Simulation summary

Si-N bond-breaking reaction in wet etching of silicon nitride (modeled as a Si(NH2)2F-NHSiH3 cluster) by aqueous HF2⁻ with NH4⁺, 3 additional explicit water molecules, 1 M preassociated etchant, associative pathway; ωB97M-V/SMD//B3LYP-D4 (remark: this method missed its lab check); Gibbs free energy of the fourth transition state (H transfer) relative to the separated reactants at 25 °C -48.5 kJ mol⁻¹; ΔG(INT4) vs. separated reactants (adduct, 25 °C) -68.1 kJ mol⁻¹; ΔG (separated reactants → TS5, H transfer, T = 25 °C) -24.3 kJ mol⁻¹; ΔG(INT5, adduct) at 25 °C relative to separated reactants -57.6 kJ mol⁻¹; Gibbs energy ΔG of transition state 6 (silicon–nitrogen bond cleavage) at 25 °C referenced to the reactants at infinite separation -29.3 kJ mol⁻¹
the aqueous cleavage of the Si-N bond of Si(OSiH3)3-NHSiH3 (a cluster model of silicon oxynitride) by water (helped by NH3), 3 further explicit waters, etchant at 1 mol/L, associative path; PBE0-D3(BJ)/SMD//B3LYP-D4 (remark: this method missed its lab check); free energy of the Si–N bond-breaking transition state TS4 relative to the isolated reactants at 25 °C 34.7 kJ mol⁻¹; ΔG of the product complex vs. separated reactants (25 °C) -8.4 kJ mol⁻¹
Al silicate Si-O scission by F⁻(aq) (cluster model SiF3-OAl(OH)2(H2O)), with 3 extra explicit water molecules and 1 M etchant, via an associative route; LC-ωPBE-D3(BJ)/SMD//B3LYP-D4 (remark: this method missed its lab check; in ωB97M-V/SMD it lies below a neighboring minimum, so is no barrier from that side; includes the metal's uptake of water; the metal may hold too few waters; forms with a further bridge, which can be much lower, were left out); Gibbs free energy of the fourth transition state (H transfer) relative to the separated reactants at 25 °C -23.1 kJ mol⁻¹
In–P oxidation by H2O2(aq) in InP modeled as the In(OH)2(H2O)-PH2 cluster, 1 additional explicit water molecule(s), etchant 1 mol/L, stepwise oxidation; LC-ωPBE-D3(BJ)/SMD//B3LYP-D4 (remark: this method missed its lab check; includes the metal's uptake of water; the metal may hold too few waters); free energy of the In–P bond-breaking transition state TS4 relative to the isolated reactants at 25 °C -280.6 kJ mol⁻¹; ΔG of the product complex vs. separated reactants (25 °C) -307.7 kJ mol⁻¹